HSE06+D3(BJ) predicts that In4Se3S [R3m] has a calculated largest Eg near the Fermi energy of 1.248 eV and a calculated HOMO-LUMO gap of 1.248 eV.

DFT-PBEsol predicts that Ag2HgSnS3Se [Cm] has a calculated HOMO-LUMO gap of 0.000 eV.

DFT-r2SCAN predicts that Sn substituting for Al in La5Pd2Al [Fmmm] (1 in 4) has a substitutional energy of -1.36 eV.

rev-vdW-DF2 predicts that 1T-hafnium diselenide has a volume per atom of 24.8 Å^3/atom.